Compound	Symmetry	Case	Theory	Result
Ag1 Au1 S8 Sc2 Sn2	Imm2	-	r2SCAN	maximum phonon frequency at Γ (simulation cell) 361.3 cm⁻¹; mixing enthalpy with respect to Imma ScAgSnS4 and Imma ScAuSnS4 -0.226 meV atom⁻¹
Co1 Cu4 Ni1(010) surface	Cm	3.7 Å slab	PBEsol	surface energy per unit area 2.16 J/m2